Calculated properties

Q: What does r2SCAN+rVV10 give for ordered InSe0.5S0.5 (#160)?
A: The E_f is -0.67 eV per atom.

Task: estimate the r2SCAN meta-GGA result for MoRuGe (#62).
Answer: total magnetic moment per atom 0.00 μ_B/atom

Task: estimate the BEEF-vdW against the same mixture result for Ti2GeSi3 (C2) (compare: mixture).
Answer: formation energy from competing phases (BEEF-vdW) 54 meV atom⁻¹

Q: What does r2SCAN meta-GGA give for CaCo2Ge2 (#139)?
A: The average volume per atom is 15.9 Å³ per atom.

Task: estimate the r2SCAN meta-GGA result for LiCuF4 (#65).
Answer: total magnetic moment per atom 0.00 μ_B/atom

Task: estimate the DFT-LDA result for LiInSb (#216).
Answer: total magnetic moment per atom 0.00 μ_B/atom

Q: What does optB86b-vdW give for ordered Ta0.5Nb0.5SeCl (#31)?
A: The D_calc is 6.69 g/cc.

Task: estimate the r2SCAN+rVV10 result for TlNbCl6 (C2/c).
Answer: E_f -1.53 eV per atom

Q: What does r2SCAN+rVV10 give for SnICl (#62)?
A: The minimum optical vibrational frequency is -25 cm-1 and the frequency of the highest optical mode at the Γ point (LO–TO splitting included) is 216 cm-1.

Q: What does LDA against the same mixture give for K3CuMo2O8 (#15) (compare: mixture)?
A: The LDA energy relative to the mixture of competing phases is 56 meV atom⁻¹.

Q: What does a calculation of effective masses (r2SCAN on HSE06's structure, without spin-orbit coupling) give for BiNbO4 (#13)?
A: The mean hole effective mass mh* is 0.89 m0, the electron effective mass for density of states calculations is 2.811 m0, the smallest principal value of the conduction-band effective mass tensor is 0.717 m0, the maximum directional electron effective mass is 3.476 m0, the energy separation to the next conduction band at the CBM is 0.75 eV and the valence-band DOS effective mass is 1.106 m0.

Q: What does DFT (PBE) give for MgAuSn (#62)?
A: The E_f is -0.33 eV per atom.